When the bimolecular gas-phase exchange InH2F + SiH4 → InH3 + SiH3F is calculated with ωB97X-D3(BJ), the interatomic distance R(In-H) of the newly created bond in the first product is 1.72 Å, the MBO of the newly formed In–H bond in product 1 is 0.96, the q_Hirshfeld(In) in product 1 is 0.45 e, the length of the newly formed Si–F bond in the second product is 1.61 Å, the MBO of the newly formed Si–F bond in product 2 is 1.06 and the Hirshfeld atomic charge of Si in the second reaction product is 0.43 e.